Simulation summary

amorphous form of In$_{2}$O$_{3}$, metal with a share of the trapped electrons at interstitial H (charge -1; with two electrons trapped on metals); HSE06 on r2SCAN geometries (remark: such values missed their lab check, which had only other elements; a learned potential made the glass; most sites may ionize in a larger cell; some sites aren't minima in HSE06; most sites include a lasting rearrangement of the glass; most sites are probably less stable than at charge +1); site-averaged magnitude of C_Q for ¹¹⁵In coordinated to 5 O (12 sites) 193 MHz